Computed values

r²SCAN on HSE06 geometries run on m-HfO2, Lu incorporated on the Hf sublattice (Lu_Hf), charge +1, spin 1, about C1 symmetry, nucleus: Lu with 7 O at 2.15 to 2.35 Å, part of the defect, 2.35 Å from the atom with the most spin (remark: a lower, rearranged state exists) finished: Voronoi spin population of the atom = 0.020 electrons
r²SCAN on HSE06 geometries run on Ge, substitutional Hg atom (Hg_Ge), at the measured lattice, charge -1, spin 1/2, about Cs symmetry, nucleus: Ge with 4 Ge at 2.45 Å, 3.94 Å from the atom with the most spin, mean of 2 alike (remark: probably depends on the cell's size; sensitive to the k-mesh) finished: Voronoi spin population of the atom = 0.032 electrons
r²SCAN on HSE06 geometries run on 4H-SiC, Be incorporated on the C sublattice (Be_C), 4H polytype, charge -1, spin 1/2, on the quasi-cubic site of C, about Cs symmetry, nucleus: C with 4 Si at 1.86 to 1.90 Å, 3.19 Å from the atom with the most spin, mean of 2 alike finished: Voronoi spin population of the atom = 0.014 electrons
DD-PBE0 on HSE06 geometries run on m-ZrO2, H–Al defect pair (H_i–Al_Zr), charge -1, spin 1/2, about C1 symmetry, nucleus: Zr with 7 O at 2.08 to 2.41 Å, with the most spin (remark: this charge is never the stable one) finished: Voronoi spin population of the atom = 0.343 electrons